| formula | symmetry | case | theory | remark | isotropic hyperfine interaction with the oxygen-17 nucleus [MHz] | ¹⁷O axial hyperfine parameter b with A∥ = a + 2b [MHz] | oxygen-17 quadrupole coupling constant (QCC) [MHz] | Voronoi spin population of the atom [electrons] |
|---|---|---|---|---|---|---|---|---|
| alpha-quartz silica | #154 | pair made of an oxygen vacancy and a zirconium substitutional on silicon (VO–ZrSi), charge +1, spin 1/2, about C1 symmetry, nucleus: O with 2 Si at 1.58 to 1.64 Å, 1.58 Å from the atom with the most spin | PBEsol on HSE06 geometries | this charge is never the stable one | -34.6 | -11.8 | -5.01 | 0.076 |
| monoclinic HfO2 | P21/c | C on O's site next to Si on Hf's site, charge +1, spin 1/2, on the O site with 4 Hf at a mean 2.20 Å, about C1 symmetry, nucleus: O with 3 Hf at 2.01 to 2.13 Å, 3.13 Å from the atom with the most spin | PBEsol on HSE06 geometries | this charge is never the stable one | -2.91 | -2.08 | 0.37 | 0.016 |